DFT results

| Formula | Symmetry | Case | Theory | Result | observed |
|---|---|---|---|---|---|
| trigonal Cr3TeBr4Cl3 | P3m1 | - | r2SCAN+rVV10 | magnetic moment 0.0 μB/atom | - |
| Th2Ru3Ir3B4 | P6/mmm | - | DFT-r2SCAN | density 14.07 g/cm³; energy above competing phases 26 meV/atom; cohesive energy 7.09 eV/atom; states at Fermi level 0.28 per eV per atom | - |
| Pt2GeS6 | P-31m | - | HSE06+D3 | formation energy -0.4 eV/atom | - |
| orthorhombic CaMgGe | Pnma | - | DFT-HSE06 | volume 23 Å³/atom | - |
| rock-salt LaN | Fm-3m | - | DFT-r2SCAN | formation energy -1.5 eV/atom | formation enthalpy -72 kcal/mol (NaCl type) |
| TlFeBr3 | Pnma | - | r2SCAN+U+rVV10 | magnetic moment 0.0 μB/atom | - |
| orthorhombic LiHS | Pmc2_1 | - | r2SCAN+rVV10 | magnetic moment 0.0 μB/atom | - |
| monoclinic Pd7Ga2 | C2/m | - | DFT-PBE | magnetic moment 0.0 μB/atom | - |
| tetragonal Cs2NiF5 | P4/mmm | bands: r2scan, kelvin: 600 | r2SCAN+DMFT on the frontier bands at 600 K | instantaneous local moment along one axis by DMFT on the frontier bands 2.73 μB | - |
| P2O2F4 | Cc | - | r2SCAN+D4 | volume 15 Å³/atom | - |
| monoclinic Ga2HfO4 | P2/m | compare: mixture | BEEF-vdW against the same mixture | energy in BEEF-vdW above the mixture of its competing phases -7 meV per atom | - |
| orthorhombic PtAl3 | Cmcm | - | DFT-r2SCAN | volume 17 Å³/atom | - |
| triclinic Bi2MnFeO6 | P1 | - | r2SCAN+U | formation energy -1.6 eV/atom | - |
| LiMnAuAl | F-43m | - | DFT-r2SCAN | formation energy -0.4 eV/atom | - |
| SrZnO2 | Pnma | - | DFT-r2SCAN | density 5.59 g/cm³; energy above competing phases -16 meV/atom; cohesive energy 4.56 eV/atom | - |
| cubic CaZrO3 | Pm-3m | - | vdW-DF-cx | magnetic moment 0.0 μB/atom | - |